Computed values

crystal; space group; case; method; calculated band gap [eV]
Bi2Ba2O5; P21/c; +0.75% axial strain in the [010] direction; r2SCANh; 2.89